Q: What does PBEsol give for the (100) surface of GeLaTi (P4/nmm) (slab thickness = 6.2 Å)?
A: The density of electronic states g(E) within roughly 0.2 eV on either side of the Fermi level is 1.220 states/eV per atom, the spin polarisation of the electronic states near the Fermi level is -10.92 % and the largest local spin magnetic moment μ$_{spin}$ is 0.309 μ_B.

Q: What does HSE06 give for the (110) surface of MnV$_{4}$W$_{3}$ (P4/mmm) (slab thickness = 6.4 Å)?
A: The density of electronic states g(E) within roughly 0.2 eV on either side of the Fermi level is 0.802 states/eV per atom.

Task: estimate the r2SCAN+D3(BJ) result for the (11$\bar{2}$0) surface of corundum-type vanadium trioxide (slab thickness = 7.2 Å).
Answer: density of electronic states g(E) within roughly 0.2 eV on either side of the Fermi level 0.415 states/eV per atom, spin polarisation of the electronic states near the Fermi level 100 % and largest local spin magnetic moment μ$_{spin}$ 1.794 μ_B

Q: What does r2SCAN-L give for AuCu$_{2}$Zn (I4/mmm)?
A: The density of electronic states g(E) within roughly 0.2 eV on either side of the Fermi level is 0.282 states/eV per atom and the mean Fermi velocity ⟨v$_{F}$⟩ is 11.79 10⁵ m/s.

Q: What does r2SCAN give for a thin film exposing the (010) face of Pt$_{2}$Ti (thickness ≈ 8 Å)?
A: The density of electronic states g(E) within roughly 0.2 eV on either side of the Fermi level is 1.029 states/eV per atom.

Q: What does HISS give for Ni$_{5}$V (C2/m)?
A: The density of electronic states g(E) within roughly 0.2 eV on either side of the Fermi level is 0.466 states/eV per atom.

Task: estimate the r2SCAN+D3(BJ) result for a 2D sheet of NbTe$_{2}$ (niobium(IV) telluride) (P6$_{3}$/mmc) (2L).
Answer: density of electronic states g(E) within roughly 0.2 eV on either side of the Fermi level 0.797 states/eV per atom

Task: estimate the r2SCAN result for the (110) surface of Ag$_{3}$La$_{4}$Pd (P4/mmm) (slab thickness = 5.3 Å).
Answer: density of electronic states g(E) within roughly 0.2 eV on either side of the Fermi level 1.274 states/eV per atom

Q: What does HSE06 give for the (001) surface of Ni3Si4 (C2/m) (17.9 Å film)?
A: The density of electronic states g(E) within roughly 0.2 eV on either side of the Fermi level is 0.224 states/eV per atom.

Q: What does PBEsol give for the (0001) surface of AuPt$_{3}$Sb$_{8}$ (R$\bar{3}$) (slab thickness = 3.8 Å) (remark: doubtful)?
A: The density of electronic states g(E) within roughly 0.2 eV on either side of the Fermi level is 0.453 states/eV per atom.

Task: estimate the HSE06 result for the (110) surface of inverse Heusler CoFe$_{2}$Ge (slab thickness = 8.0 Å).
Answer: density of electronic states g(E) within roughly 0.2 eV on either side of the Fermi level 0.280 states/eV per atom, spin polarisation of the electronic states near the Fermi level 18.28 % and largest local spin magnetic moment μ$_{spin}$ 3.215 μ_B

Task: estimate the r2SCAN result for the (100) surface of PtSnTe (Pca2$_{1}$) (slab thickness = 13.0 Å).
Answer: density of electronic states g(E) within roughly 0.2 eV on either side of the Fermi level 0.357 states/eV per atom